Computed values

ordered La₄Ge₂.₅Sn₀.₅ [I4̄], neutral interstitial Ge, 28-atom supercell / r2SCAN+D3(BJ)-ATM+SOC / density of states N(E) averaged over approximately EF ± 0.4 eV 0.441 states/eV per atom
GaIn₂Ag₈ [C2/m] / PBEsol / heat of formation -0.1 eV per atom
Zn₄CuHf₅(101) surface [P4/mmm], 9.5 Å thin film / r2SCAN / surface energy 2.1 J m⁻²
CoRuTaMg [F4̄3m], Rh at the Co position, 1 out of 8 / LDA / density of states N(E) averaged over approximately EF ± 0.4 eV 0.336 states/eV per atom
SnCdCu₂S₂Se₂ [C2] / LDA / theoretical largest Eg near the Fermi energy 0.381 eV / theoretical E_LUMO − E_HOMO 0.000 eV
Pt₄Co [C2/m], Al at the Pt position, 1 out of 24 / MACE-MPA-0 (machine-learned potential) / substitution energy E_sub -2.3 eV
BiFeO₄ [I4₁md], neutral Bi vacancy, 36-atom supercell / HSE06 (remark: doubtful: the cells may be in different spin or electronic states, so their differences needn't come from the stated change) / density of states N(E) averaged over approximately EF ± 0.4 eV 0.034 states/eV per atom / electron spin polarization in an energy window around EF -48.77 % / net μ_spin per cell 21 Bohr magnetons / largest local magnetic moment (spin contribution) 3.552 Bohr magnetons
MgTi5 [P-6m2], (11-20) surface, 7.3 Å film / LDA (remark: doubtful: it includes the strain energy of another functional's geometry) / surface energy 1.8 J m⁻²
Pd5Al3 [P63/mcm], neutral Xe interstitial, 32-atom cell, Al-rich / rSCAN (remark: doubtful: it includes the strain energy of another functional's geometry) / ΔEf 6.9 eV
Ti₂Te₂P [R3̄m] / r2SCAN+rVV10 / density of states N(E) averaged over approximately EF ± 0.2 eV 0.406 states/eV per atom
D019 Fe3Ga [P63/mmc], Sc substituting for Ga, 1 in 6 / r2SCAN / density of states N(E) averaged over approximately EF ± 0.4 eV 0.623 states/eV per atom / electron spin polarization in an energy window around EF -42.39 % / net μ_spin per cell 45.21 Bohr magnetons / largest local magnetic moment (spin contribution) 2.696 Bohr magnetons
VP₂O₇ [P1], S at the O position (site 2 of 4), 1 out of 28 / DSH / theoretical largest Eg near the Fermi energy 6.389 eV / theoretical E_LUMO − E_HOMO 6.389 eV / net μ_spin per cell 4 Bohr magnetons / largest local magnetic moment (spin contribution) 0.859 Bohr magnetons
NbHf₄C₂N₃(010) surface [Cm], 4.5 Å thin film / r2SCAN / theoretical band-gap energy 0.0 eV
Zr3Ag5 [P4/mmm], (110) surface, 11.8 Å film / HISS / E_vac − EF 4.2 eV
AuAsO4 [I-4], neutral As vacancy, 48-atom cell / r2SCAN / mean radial displacement of the defect's first coordination shell (positive outward) 0.198 angstrom / maximum change in position of a host atom 0.243 angstrom
PtCo₄ [I4/m] / MEAM (force field) (remark: without LO-TO splitting) / highest Γ-point phonon frequency 248 cm⁻¹
PdRh₂La₂(100) surface [Immm], 4.6 Å thin film / r2SCAN / nearest-neighbor distance averaged over all atoms 2.656 angstrom / slab thickness d between the centres of the outermost atoms 3.164 angstrom / shortest interatomic distance 2.633 angstrom
ordered CsSnCl₂.₅I₀.₅ [Amm2], Se at the Cl position (site 1 of 3), 1 out of 20 / HSE06 / theoretical E_LUMO − E_HOMO 0.000 eV
SnLa, thin (001)-oriented layer, ~13 Å thick / HSEsol / density of states N(E) averaged over approximately EF ± 0.2 eV 0.491 states/eV per atom
ordered FeSc₂Si₀.₅Ge₁.₅ [Cm] / PBEsol / theoretical band-gap energy 0.0 eV
AlGa₄InSb₆ [P2], neutral In on the Ga site (site 2 of 2), 24-atom supercell / GAM / theoretical largest Eg near the Fermi energy 0.215 eV / theoretical E_LUMO − E_HOMO 0.215 eV
WTiB₂(010) surface [Pmc2₁], 4.5 Å thin film / HSE06 / theoretical band-gap energy 0.0 eV
Cu₁₀Ag₄PtNi [Pm] / OFR2 (remark: doubtful: it includes the strain energy of another functional's geometry) / heat of formation 0.1 eV per atom
ordered Si₀.₅Ge₀.₃₇₅Sn₀.₁₂₅ [Pmm2], neutral Sn vacancy, relative to the pure elements, supercell of 32 atoms / r2SCAN / ΔEf 3.1 eV
V₂Se₃(100) surface [P1̄], 12.3 Å thin film / PBEsol (remark: not the ground state; doubtful) / E_vac − EF 4.5 eV
GaCuBr₄ [I4̄], Te at the Br position, 1 out of 20 / r2SCAN+rVV10 (remark: doubtful: it includes the strain energy of another functional's geometry) / substitution energy E_sub 1.8 eV
ordered In₀.₂₅Ga₀.₅Al₀.₂₅P [Pm], Zn at the In position, 1 out of 4 / LDA (remark: doubtful: it includes the strain energy of another functional's geometry) / substitution energy E_sub 0.4 eV
MnY₂Se₄ [I4₁/amd], Fe at the Mn position, 1 out of 4 / HISS (remark: doubtful) / theoretical largest Eg near the Fermi energy 1.995 eV / theoretical E_LUMO − E_HOMO 1.995 eV
FeCo4Ga5 [P4/mmm], (110) surface, 8.0 Å film / PET-OMat-S (machine-learned potential) / surface energy 1.3 J m⁻²
Zn₅CdS₆ [Cm] / HSE06 / a-axis length 20.28 angstrom / lattice constant b 3.877 angstrom / c-axis length 6.358 angstrom
Pb₂RuLiO₆ [P2₁/c], S at the O position (site 3 of 3), 1 out of 24 / HSE06 / density of states N(E) averaged over approximately EF ± 0.4 eV 0.089 states/eV per atom / electron spin polarization in an energy window around EF 33.86 % / net μ_spin per cell 6.041 Bohr magnetons / largest local magnetic moment (spin contribution) 1.502 Bohr magnetons
Mg2Tl [P-62m] / rVV10+SOC / density of states N(E) averaged over approximately EF ± 0.2 eV 0.423 states/eV per atom